Calculated properties

When Ga4N2AsSb [Pmm2] is calculated with HSE (remark: without LO-TO splitting), the ω_max(Γ) is 652 1/cm. When AISe [R-3m] (-1% uniaxial deformation along [11-20]) is calculated with PET-OMAD-S (machine-learned potential), the E_strained − E_unstrained is 0.446 meV per atom and the uniaxial normal stress (compression negative) is -0.646 GPa. We ran r²SCAN on CdGeLi₂Se₂Te₂ [Fmm2] and found that its V/N is 28 A^3/atom. When lanthanum monobismuthide [P4/mmm] is calculated with WC, the theoretical electronic band gap is 0.0 eV. When LaBi (NaCl type, Fm-3m) is measured, the band gap is 0 eV (a metal, no gap). We ran SCAN+rVV10 on Al₆AsN₂P₃ [P3m1] (ε_biax = +1% in the (0001) plane) and found that its E_strained − E_unstrained is 2.096 meV per atom and its average in-plane stress (tensile positive) is 1.996 GPa. When FeLa₂LiO₆ [R-3] (uniaxial [0001] strain of +1.5%, laterally clamped) is calculated with GGA-PBEsol (remark: not the ground state; doubtful), the harmonic mean of the directional hole effective masses is 1.333 mₑ. When BrCsF₂ [R-3m] (at the lattice parameters of RbBrF₂) is calculated with DD-RSH-CAM, the theoretical smallest direct gap is 7.812 eV. We ran r²SCAN on ordered Hf₀.₅Ti₀.₅Br₃ [Fm-3m] (remark: not the ground state) and found that its V/N is 36 A^3/atom.